Calculated properties

Within GGA-PBEsol, InAuMg2Se4 in Cm is found to have a formation energy of -0.71 eV/atom.